{"formula": "Ga substituting for Si in plane 3 (site 1, 4 Si neighbors) at the a-Ti0.50Si0.50/Si interface, sample 7", "xc": "r2SCAN (VASP, relaxed, k points: 4)", "segregation energy relative to the bulk [eV]": -0.827, "ΔSBH for electrons [eV]": 0.402, "added volume ΔV from the dopant [Å^3]": 2.01}
{"formula": "oxygen on Pt(111) at +5% strain", "xc": "HSE06 (our DFT code, free layers: 2, k points: 12, layers: 4)", "O adatom adsorption energy (1/4 ML) [eV]": -1.32, "energy of adsorption of additional oxygen from 1/4 up to 1/2 monolayer coverage [eV]": -1.00, "differential O adsorption energy from 1/2 to 1 ML [eV]": 0.0978, "ΔΦ at 1/4 ML [eV]": 0.34}
{"formula": "H3Si–SnH3 bond insertion by GaBr", "xc": "MP2 (PySCF)", "barrier to insertion [kJ/mol]": 113.31, "net energy change from reactants to products [kJ/mol]": -34.73}
{"formula": "Si⁰→Si¹⁺→O hop of antimony at the (111)-oriented Si/SiO2 interface (structural model A, entry no. 40, Si–Si = 2.33 Å, Si–O–Si = 140°) with +4.2% applied strain", "xc": "HSE06", "remark": "the structure didn't stay intact", "reaction energy ΔE for the diffusion step [eV]": 0.767, "energy barrier for the hop [eV]": 1.58}
{"formula": "O adsorbed on monolayer Pt on Ru(0001) after exposure to 300 L of O2 at 600 K", "xc": "the mean of r2SCAN and BEEF-vdW", "ΔE_ads for the last O atoms to adsorb [eV]": -0.368, "average oxygen chemisorption energy [eV]": -0.309}
{"formula": "Σ3(112) GB of Mo with O_i at site 1 and S_Mo at the loose site (3× cell)", "xc": "r2SCAN", "ΔE_seg per defect [eV]": -1.58, "GB energy [J/m2]": -0.702, "excess free volume [angstrom]": 0.648, "specific GB resistivity γ [fΩ m²]": 1.080}
{"formula": "Σ9(114) interface in a bicrystal of copper", "xc": "LDA (CP2K, unrelaxed, minimal basis)", "specific GB resistivity γ [fΩ m²]": 0.1215}
{"formula": "carbon incorporated interstitially in an amorphous Ti0.50Si0.50 film contacting Si (site 3 of sample 17, with 3 titanium and 3 silicon neighbors)", "xc": "PET-MAD (a learned potential, unrelaxed)", "segregation energy relative to the bulk [eV]": -1.42}
{"formula": "O on the Ru(0001)-supported Ir monolayer with an interlayer of Os (slab strained by +2.5%)", "xc": "PET-MAD (a learned potential)", "O adatom adsorption energy (1/4 ML) [eV]": -2.62, "energy of adsorption of additional oxygen from 1/4 up to 1/2 monolayer coverage [eV]": -2.11, "differential O adsorption energy from 1/2 to 1 ML [eV]": -0.84, "perpendicular O vibrational frequency at 1/4 ML [1/cm]": 453}
{"formula": "O-covered V(110) under a strain of -1%", "xc": "r2SCAN (our DFT code)", "O adatom adsorption energy (1/4 ML) [eV]": -5.51, "energy of adsorption of additional oxygen from 1/4 up to 1/2 monolayer coverage [eV]": -4.79, "differential O adsorption energy from 1/2 to 1 ML [eV]": -3.70, "ΔΦ at 1/4 ML [eV]": -0.26, "perpendicular O vibrational frequency at 1/4 ML [1/cm]": 525}
{"formula": "(21-30) grain boundary in ruthenium with sulfur replacing the host atom at the compressed site", "xc": "LDA (CP2K, unrelaxed, basis: double-ζ polarised)", "specific GB resistivity γ [fΩ m²]": 0.9214}
{"formula": "B for Si in plane 2 (site 2, with 4 Si as neighbours) at a contact of amorphous Ni0.50Si0.50 on Si, sample 2", "xc": "r2SCAN (VASP, relaxed)", "segregation energy relative to the bulk [eV]": -0.0316, "ΔSBH for electrons [eV]": 0.307, "added volume ΔV from the dopant [Å^3]": -11.1}
{"formula": "H3Si–PH2 bond insertion by Al(CH3)", "xc": "ωB97M-V (PySCF, def2-TZVPD)", "complex binding energy [kJ/mol]": 9.54, "barrier to insertion [kJ/mol]": 61.99, "net energy change from reactants to products [kJ/mol]": -131.10}
{"formula": "arsenic migration in the -1 charge state along the Si⁰–Si³⁺–O pathway in model A of the interface between (111) silicon and SiO2 (entry 13, with Si–Si distance 2.34 Å and Si–O–Si angle 133°) under an applied strain of -8.5%", "xc": "HSE06", "remark": "the structure didn't stay intact", "defect formation energy E_form (atom referenced to its energy in c-Si, reference host in the same charge state) [eV]": 1.19, "reaction energy ΔE for the diffusion step [eV]": 4.02}
{"formula": "Mo/Ru/W(110) surface (one Mo layer) with adsorbed oxygen", "xc": "PET-MAD (a learned potential)", "O adatom adsorption energy (1/4 ML) [eV]": -6.00, "energy of adsorption of additional oxygen from 1/4 up to 1/2 monolayer coverage [eV]": -5.04, "differential O adsorption energy from 1/2 to 1 ML [eV]": -4.42, "perpendicular O vibrational frequency at 1/4 ML [1/cm]": 481}
{"formula": "insertion channel of the InH + H3Si-Cl reaction", "xc": "OrbMol (a learned potential, on PBE0 structures)", "barrier to insertion [kJ/mol]": 76.63, "net energy change from reactants to products [kJ/mol]": -64.05}
{"formula": "Pb hopping along Si⁰-Pb(for Si²⁺)-O at a rough Si(001)/SiO2 interface (entry 7: Si-Si 2.40 Å, Si-O-Si 132°)", "xc": "PET-MAD (a learned potential)", "form. energy w.r.t. the atom in c-Si [eV]": -0.482, "reaction energy ΔE for the diffusion step [eV]": -0.000244}
{"formula": "In substituting for Ge on the film side of the interface between Ge and amorphous Ti0.50Ge0.50 (sample 1, site 7, coordinated by 7 Ti and 1 Ge)", "xc": "PET-MAD (a learned potential, unrelaxed)", "segregation energy relative to the bulk [eV]": 0.862}
{"formula": "As_Si in the film at the a-Ti0.50(Si,Ge)0.50/Si0.5Ge0.5 interface (sample 12, site 1, neighbors: 1 Ti, 1 Ge, 3 Si)", "xc": "r2SCAN (VASP, relaxed)", "segregation energy relative to the bulk [eV]": -0.834, "ΔSBH for electrons [eV]": -0.214, "added volume ΔV from the dopant [Å^3]": 1.42}
{"formula": "the insertion of GaCl into H3C-SiH3", "xc": "MP2 (PySCF)", "barrier to insertion [kJ/mol]": 216.42, "net energy change from reactants to products [kJ/mol]": 0.70, "ΔE_ST of the inserting species [kJ/mol]": 351.92}
{"formula": "a-Ti0.33(Si,Ge)0.67/Si0.5Ge0.5 contact sample 2 with B incorporated on Ge site 3 (layer 1, neighbouring atoms: 1 Ti, 2 Ge, 1 Si)", "xc": "PET-MAD (a learned potential, unrelaxed)", "segregation energy relative to the bulk [eV]": 0.618}
{"formula": "B substituting for Si in plane 5 (site 4, 4 Si neighbors) at the a-Ti0.33Si0.67/Si interface, sample 4", "xc": "HSE06+SOC", "segregation energy relative to the bulk [eV]": -0.18, "ΔSBH for electrons [eV]": 1.29}
{"formula": "O on the Pt(111)-supported Al monolayer with an interlayer of Ag (slab strained by -0.5%)", "xc": "r2SCAN (our DFT code, free layers: 3, k points: 12, layers: 6, spin orbit: False)", "O adatom adsorption energy (1/4 ML) [eV]": -4.39, "energy of adsorption of additional oxygen from 1/4 up to 1/2 monolayer coverage [eV]": -4.83}
{"formula": "O-covered Ba(110) under a strain of +1%", "xc": "PET-MAD (a learned potential)", "O adatom adsorption energy (1/4 ML) [eV]": -6.46, "energy of adsorption of additional oxygen from 1/4 up to 1/2 monolayer coverage [eV]": -6.27, "differential O adsorption energy from 1/2 to 1 ML [eV]": -5.76, "perpendicular O vibrational frequency at 1/4 ML [1/cm]": 186}
{"formula": "a Σ5(310) grain boundary in W with O in hole 1", "xc": "PET-MAD (a learned potential)", "ΔE_seg per defect [eV]": -3.73, "GB energy [J/m2]": -1.61, "excess free volume [angstrom]": 0.573}
{"formula": "Σ3(111) grain boundary in Mo with S at both interstitial site 1 and the tight substitutional site", "xc": "PET-MAD (a learned potential)", "ΔE_seg per defect [eV]": -1.31, "excess free volume [angstrom]": 1.37}
{"formula": "Ir/Cd/Ag(111) surface (one Ir layer) with adsorbed oxygen", "xc": "BEEF-vdW (Quantum ESPRESSO)", "O adatom adsorption energy (1/4 ML) [eV]": -2.64, "energy of adsorption of additional oxygen from 1/4 up to 1/2 monolayer coverage [eV]": -1.76, "differential O adsorption energy from 1/2 to 1 ML [eV]": -1.36, "ΔΦ at 1/4 ML [eV]": 0.19, "perpendicular O vibrational frequency at 1/4 ML [1/cm]": 375}
{"formula": "B substituting for Si in plane 3 (site 1, 4 Si neighbors) at the a-Co0.50Si0.50/Si interface, sample 4", "xc": "r2SCAN (VASP, relaxed)", "segregation energy relative to the bulk [eV]": -0.404, "ΔSBH for electrons [eV]": 0.508, "added volume ΔV from the dopant [Å^3]": -11.4}
{"formula": "S substituting for Si in plane 4 (site 1, 4 Si neighbors) at the a-Hf0.50Si0.50/Si interface, sample 4", "xc": "PET-MAD (a learned potential, unrelaxed)", "segregation energy relative to the bulk [eV]": -0.11}
{"formula": "Ga migration along the Si⁰-Si³⁺-O pathway at the Si(110)/SiO2 interface (model E, entry 2, Si-Si bond length 2.30 Å, Si-O-Si bond angle 121°)", "xc": "r2SCAN (CP2K, relaxed)", "form. energy w.r.t. the atom in c-Si [eV]": 1.53, "energy barrier for the hop [eV]": 0.209}
{"formula": "a (20-23) grain boundary in Ru with F in hole 1", "xc": "PET-MAD (a learned potential)", "ΔE_seg per defect [eV]": -2.48, "GB energy [J/m2]": 0.203, "excess free volume [angstrom]": 0.512}
{"formula": "oxygen on Au(111), after 300 L of O2 at 600 K", "xc": "kinetic Monte Carlo on PET-MAD (a learned potential)", "coverage of adsorbed oxygen [ML]": 0.012}